First-principles data

Crystal; Space group; System; Theory; Result; measured
Zr2TaC2; C2/c; neutral C vacancy; r²SCAN; total magnetic moment difference (cell with one vacancy minus perfect cell) 0.00 μ_B; -
lithium titanium vanadium oxide Li3Ti2V3O10; P-1; -; HSE06; calculated band gap Eg 2.73 eV; -
hafnium tantalum nitride HfTaN2; Pbcm; Br interstitial (Br_i); r²SCAN; "partial atomic volume of a single added Br atom 30.3 Å3; change in total magnetic moment of the cell on adding one Br atom 0.00 μ_B"; -
hafnium titanium oxide Hf2TiO6; Pbcn; -; HSE06; calculated band gap Eg 5.18 eV; -
sodium niobium oxide NaNbO2; P63/mmc; -; r²SCAN; formation energy from the elements -2.47 eV atom⁻¹; -
lanthanum titanium antimonide LaTiSb3; Pbcm; -; r²SCAN+rVV10; V/N 26.6 A^3/atom; -
Zn3BeS4; P-43m; (110) surface; r²SCAN+rVV10; "E_vac − E_VBM (semilocal DFT) 6.44 eV; semi-local DFT electron affinity (EA) 3.05 eV"; -
Sr4Ir6O19; I23; -; r²SCAN; "density 7.53 g/cm³; formation energy with respect to competing phases -16 meV atom⁻¹; cohesive energy 5.14 eV atom⁻¹; DOS at EF 0.20 per eV per atom"; -
Cs2CoSiO4; Cmc21; -; r²SCAN+U; "highest magnetic moment on any atom 2.47 μ_B; saturation magnetization 0.00 T; FM stabilisation energy against the most favourable competing order -2 meV per magnetic atom"; -
tungsten gallium arsenide WGa26As27; F-43m; -; HSE06; calculated band gap Eg 0.64 eV; -
Cd3PCl3; P-3m1; -; DD-RSH-CAM with spin-orbit coupling; calculated band gap Eg 3.66 eV; Cd3PCl3 (phase not stated): optical gap = 2.7 eV (UV-visible absorption)
copper manganese oxide CuMn2O6; P-31m; (10-11) slab; r²SCAN+U+rVV10; surface energy σ 1.01 J/m^2; -
CaHo2Te2Se2; P2/m; -; the study of doping limits (r²SCAN+rVV10, against HSE06's band edges); "p-type dopability limit above the valence band edge 0.13 eV; n-type Fermi-level pinning position below the conduction band edge -0.35 eV"; -
barium copper germanide BaCu4Ge2; R-3m; (0001) slab; r²SCAN; E_vac − EF 1.99 eV; -
indium gallium phosphide In7GaP8; F-43m; -; HSE06; calculated band gap Eg 1.41 eV; -
B3 AlP; -; -; r²SCAN+rVV10, averaged at 300 K; mean hole effective mass mh* 0.59 mₑ; -
Ba3Sc4O9; R-3m; -; r²SCAN; net magnetic moment μ 0.00 μB/atom; -
BiMg2O2(AsO4); Cmcm; (201) slab; r²SCAN+rVV10; surface energy σ 1.05 J/m^2; -
hafnium tantalum carbide Hf2Ta2C3; C2/m; H interstitial (H_i); r²SCAN; "single-atom hydrogen binding energy in the host 0.34 eV; partial atomic volume of a single added H atom 0.4 Å3; change in total magnetic moment of the cell on adding one H atom 0.00 μ_B"; -
Cu3Mn(BrO3)6; P-1; -; HSE06; calculated min. direct gap 0.19 eV; -
Ti-Ir-Cu compound TiIrCu; P63/mmc; -; r²SCAN; bulk modulus K 228 GPa; -
scandium cobalt arsenide Sc4CoAs; P4/nbm; -; r²SCAN; "density 4.35 g/cm³; cohesive energy 4.50 eV atom⁻¹; DOS at EF 0.924 per eV per atom"; -
ZnGaAsS; R3m; Cr on the Ga site (Cr_Ga); r²SCAN, against HSE06's band edges; "donor ionisation energy (EC − ED) 1.65 eV; acceptor energy level EA measured from the top of the valence band 1.26 eV; trap depth of the deepest defect level, relative to the nearest band edge 0.66 eV"; -
strontium tantalum oxide Sr5Ta4O15; P-3c1; -; r²SCAN; V/N 13.4 A^3/atom; -